First-principles data

Compound	Space group	Theory	Result
GaSi₂Sb	Pmn2₁, orthorhombic	r2SCAN+rVV10	density ρ 4.25 g/cm³; energy relative to the most stable decomposition products 45 meV per atom; E_coh 3.92 eV atom⁻¹; total density of states (TDOS) at E_F 0.02 per eV per atom
Mg₂TiCN₄	P3̄m1, trigonal	r2SCAN+rVV10	formation energy -1.18 eV atom⁻¹